zinc-blende ZnSe, defect pair of a Zn vacancy and Li at the Zn position, charge -1, atom: Zn with 3 Se at 2.37 to 2.40 Å, 4.4 Å from the defect by PBEsol ΔSCF on r2SCAN geometries (remark: such values missed their lab check, which had only other elements) -> Zn 2p XPS chemical shift relative to the defect-free host 0.32 eV
amorphous GaZnO_x (Ga/Zn = 2/1), Zn atom (with a share of the trapped electrons; neighbours O at 2.05, 2.05 and 2.09 Å; nearest metal Ga at 2.54 Å; 2.11 Å from the defect) at an O vacancy holding one H (charge -1; as H on metal; the missing O was bonded to 2 Ga and 2 Zn; nearest metals Ga at 1.8 Å, Zn at 2.1 Å, Zn at 2.1 Å, Ga at 2.4 Å and Ga at 3.3 Å) by r2SCAN ΔSCF (remark: not checked against measurements; a learned potential made the glass; metals trap two of the electrons; includes a lasting rearrangement of the glass; without the cell's charged background, about 0.2 eV higher per unit of positive charge) -> Zn 2p core-level binding energy shift relative to the Zn average in the defect-free film 0.01 eV
amorphous Ga-Zn oxide (Ga:Zn = 1:5), Zn atom (neighbours O at 1.90, 1.97 and 2.06 Å; H at 1.63 Å; nearest metal Zn at 2.83 Å; 1.63 Å from the defect) at an O vacancy holding one H (charge +1; as H on metal; the missing O was bonded to 1 Ga and 2 Zn; nearest metals Zn at 1.7 Å, Zn at 1.9 Å, Ga at 2.4 Å, Zn at 2.8 Å and Zn at 2.8 Å) by LAK ΔSCF on r2SCAN geometries (remark: not checked against measurements; a learned potential made the glass; without the cell's charged background, about 0.2 eV higher per unit of positive charge) -> Zn 2p core-level binding energy shift relative to the Zn average in the defect-free film 0.48 eV
In-Ga-Zn oxide (amorphous, 5:1:6 metal atomic ratio), Zn atom (neighbours O at 1.88, 1.90 and 2.13 Å; H at 1.63 Å; nearest metal Zn at 2.78 Å; 1.63 Å from the defect) at an O vacancy holding one H (charge -1; as H on metal; the missing O was bonded to 1 In and 2 Zn; nearest metals Zn at 1.9 Å, Zn at 2.0 Å, In at 2.4 Å, In at 2.7 Å and Zn at 2.8 Å) by LAK ΔSCF on r2SCAN geometries (remark: not checked against measurements; a learned potential made the glass; metals trap two of the electrons, and in HSE06 such forms are almost never as stable as charge +1; without the cell's charged background, about 0.2 eV higher per unit of positive charge) -> Zn 2p core-level binding energy shift relative to the Zn average in the defect-free film 0.32 eV
amorphous InGaZnO4 of low density (5.53 g/cm³), Zn atom (neighbours O at 1.91, 1.96 and 2.17 Å; H at 1.59 Å; nearest metal In at 2.96 Å; 1.59 Å from the defect) at two interstitial H from a split H2 (charge 0; as one H on metal and a hydroxyl; the metals nearest to either H are Zn at 1.6 Å, Ga at 2.4 Å, Zn at 2.5 Å, Ga at 2.6 Å and Zn at 2.7 Å) by r2SCAN ΔSCF (remark: not checked against measurements; a learned potential made the glass) -> Zn 2p core-level binding energy shift relative to the Zn average in the defect-free film -0.30 eV
amorphous In-Zn oxide (In:Zn = 1:2), Zn atom (neighbours O at 1.95, 2.03, 2.03 and 2.09 Å; nearest metal Zn at 2.86 Å; 3.27 Å from the defect) at an O vacancy (charge +2; the missing O was bonded to 1 In and 3 Zn; nearest metals Zn at 1.6 Å, Zn at 2.2 Å, Zn at 2.2 Å, In at 3.2 Å and In at 3.3 Å) by LAK ΔSCF on r2SCAN geometries (remark: not checked against measurements; a learned potential made the glass; includes a lasting rearrangement of the glass; without the cell's charged background, about 0.2 eV higher per unit of positive charge) -> Zn 2p core-level binding energy shift relative to the Zn average in the defect-free film 0.38 eV
amorphous Ga-Zn oxide (Ga:Zn = 1:1), Zn atom (with a share of the trapped electrons; neighbours O at 1.97, 2.11 and 2.30 Å; nearest metal Ga at 2.44 Å; 2.33 Å from the defect) at interstitial H (charge -1; as a hydroxyl; nearest metals Zn at 2.2 Å, Zn at 2.3 Å, Ga at 2.4 Å, Ga at 2.5 Å and Zn at 2.6 Å) by r2SCAN ΔSCF (remark: not checked against measurements; a learned potential made the glass; metals trap two of the electrons; includes a lasting rearrangement of the glass; without the cell's charged background, about 0.2 eV higher per unit of positive charge) -> Zn 2p core-level binding energy shift relative to the Zn average in the defect-free film 0.68 eV